Relaxed structures from a DFT study of BCl3 adsorbed on fluorinated monoclinic ZrO2(001), with 7.5 bridging F per nm²

They can include metastable forms and reference structures, such as a clean host or a free molecule. Learned potentials proposed many of the starting structures, and made any amorphous part.

A slab (BCl3F16O56Zr32), relaxed in r2SCAN+rVV10 with the first 28 atoms held:
108
Lattice="10.2553 0 0 0 10.4642 0 0 0 31" pbc="T T F"
F 4.083 1.177 5
F 9.21 1.177 5.001
F 4.082 6.41 5.001
F 9.21 6.41 5
O 4.286 3.775 5.25
O 9.414 3.775 5.249
O 4.287 9.007 5.25
O 9.413 9.007 5.25
F 1.43 0.992 5.605
F 6.557 0.99 5.606
F 1.429 6.222 5.605
F 6.558 6.223 5.606
Zr 3.063 4.962 6.159
Zr 8.192 4.962 6.159
Zr 3.063 10.194 6.159
Zr 8.191 10.194 6.16
Zr 0.015 2.413 6.381
Zr 5.142 2.413 6.381
Zr 0.015 7.645 6.381
Zr 5.143 7.645 6.382
O 1.687 3.578 6.772
O 6.816 3.578 6.772
O 1.687 8.81 6.772
O 6.815 8.811 6.773
O 3.662 1.249 7.48
O 8.789 1.249 7.48
O 3.662 6.481 7.479
O 8.79 6.48 7.48
O 4.073 3.918 7.787
O 9.2 3.918 7.792
O 4.071 9.155 7.797
O 9.204 9.153 7.794
O 0.891 1.603 8.286
O 6.012 1.606 8.289
O 0.887 6.837 8.281
O 6.019 6.837 8.281
Zr 2.499 2.799 8.702
Zr 7.621 2.799 8.698
Zr 2.489 8.039 8.704
Zr 7.623 8.036 8.702
Zr 4.764 0.227 9.145
Zr 9.904 0.224 9.14
Zr 4.768 5.455 9.125
Zr 9.886 5.46 9.129
O 1.285 4.241 9.483
O 6.417 4.244 9.487
O 1.304 9.494 9.497
O 6.422 9.491 9.48
O 3.184 1.331 10.126
O 8.325 1.334 10.092
O 3.194 6.562 10.075
O 8.319 6.564 10.087
O 3.658 3.868 10.364
O 8.774 3.881 10.383
O 3.658 9.117 10.388
O 8.789 9.112 10.379
O 5.544 0.948 11.012
O 0.425 0.956 11.016
O 0.428 6.19 10.976
O 5.545 6.179 10.989
Zr 2.103 5.004 11.303
Zr 7.203 4.977 11.343
Zr 7.224 10.216 11.341
Zr 2.104 10.228 11.375
Zr 4.338 2.409 11.798
Zr 9.446 2.411 11.766
Zr 9.485 7.647 11.764
Zr 4.368 7.668 11.764
O 0.899 8.775 12.133
O 6.022 8.786 12.136
O 0.823 3.613 12.173
O 5.96 3.575 12.178
O 7.871 1.29 12.7
O 2.782 6.548 12.664
O 7.896 6.522 12.684
O 2.724 1.324 12.808
O 3.184 3.997 12.914
O 8.311 3.962 12.983
O 3.253 9.248 12.996
O 8.355 9.208 12.975
O 10.214 1.714 13.707
O 0.002 6.893 13.701
O 5.143 6.912 13.709
O 5.085 1.681 13.756
Zr 1.642 2.849 13.995
Zr 1.727 7.984 14.044
Zr 6.828 2.776 14.109
Zr 6.862 8.006 14.062
Zr 8.906 0.258 14.347
Zr 3.8 5.487 14.292
Zr 8.897 5.488 14.326
Zr 3.801 0.256 14.463
F 0.359 9.495 14.689
F 5.493 9.498 14.713
F 0.356 4.304 14.814
F 5.486 4.285 14.813
O 7.649 1.414 15.25
O 2.515 6.576 15.205
O 7.663 6.648 15.239
F 2.887 3.896 15.329
O 2.225 1.352 15.364
F 2.816 9.133 15.425
F 7.95 3.994 15.465
F 7.939 9.227 15.455
B 2.252 1.276 16.809
Cl 4.274 0.758 16.959
Cl 1.216 10.416 17.494
Cl 2.013 2.795 17.744
